Computed values

InGaZnO4 with an amorphous structure, Ga atom (with a share of the trapped electrons; neighbours O at 1.85, 1.90 and 1.93 Å; nearest metal In at 2.91 Å; 3.12 Å from the defect) at an O vacancy holding one H (charge -1; as H on metal; the missing O was bonded to 2 In and 1 Ga; nearest metals In at 1.9 Å, In at 2.5 Å, Ga at 3.1 Å, Ga at 3.7 Å and Ga at 3.8 Å)
functional: DFT-r2SCAN
remark: a learned potential made the glass; it may ionize in a larger cell; metals trap two of the electrons, and in HSE06 such forms are almost never as stable as charge +1
additional s electron count in the atom's sphere compared with its defect-free value: 0.13